First-principles data

crystal & space group & method & result \\
\hline
ScHfNbAl3 & R3m & a learned potential, on a structure that the potential relaxed and DFT didn't & MLIP-relaxed volume (no DFT relaxation) 18.47 Å³ per atom; MLIP formation energy (MLIP-relaxed structure, no DFT relaxation) -0.417 eV per atom; ΔE_MLIP vs. competing phases (MLIP-relaxed, not DFT-relaxed) 33 meV per atom \\
BSe & P63/mmc & vdW-DF-cx & mass per unit volume 4.62 g/cm³; energy above the lowest-energy combination of other phases 28 meV per atom \\
Tl3InZr2O10 & P21/m & r²SCAN & calculated bandgap energy 0.98 eV \\
Pb2InTe2I & Cmcm & r2SCAN+rVV10 & mass per unit volume 7.28 g/cm³; energy above the lowest-energy combination of other phases 47 meV per atom; atomization energy per atom 3.01 eV per atom \\